## ilmenite NbLiO3
TPSSh results
remark: doubtful: it includes the strain energy of another functional's geometry
energy relative to the P4mm phase: -42.55 meV/atom